First-principles data

vapor-phase SiCl2 insertion into a bond of IrF6 producing Ir(SiCl2F)F5 by ωB97X-D3(BJ) (remark: a species has a lower, rearranged form) => Ir···F distance for the cleaved bond in the product 3.19 Å, MBO(Ir···F) for the cleaved bond in the product 0.02, length of the newly formed Ir–Si bond in the product 2.46 Å, Mayer bond order (MBO) of the newly formed Ir–Si bond in the product 0.75, length of the newly formed Si–F bond in the product 1.58 Å, Mayer bond order (MBO) of the newly formed Si–F bond in the product 1.20
gas-phase ligand-exchange reaction IrF6 + BH3 → IrHF5 + BH2F by ωB97X-D3(BJ) => Ir–F bond distance (reacting bond, first reactant) 1.83 Å, first-reactant Mayer bond order for the Ir–F bond that undergoes reaction 0.96, first reactant's Hirshfeld charge on iridium 0.87 e, length of the reacting B–H bond in the second reactant 1.20 Å, Mayer bond order in reactant 2 of the B–H bond involved in the reaction 0.98, q_Hirshfeld(B) in reactant 2 0.18 e